Computed values

According to DFT-r2SCAN, BaBiO(BO$_{3}$) (space group No. 12) has a mean Ba on-site force constant of 82 N/m, a mean Bi on-site force constant of 275 N/m, a mean B on-site force constant of 630 N/m and a mean O on-site force constant of 256 N/m.